β-Si3N4 (P63/m), C on Si's site next to a vacancy of N, charge +1, Cs symmetry by PBEsol at r²SCAN's lattice -> interatomic distance d_C–N from the defect C, averaged over 3 adjacent N atoms 1.392 Å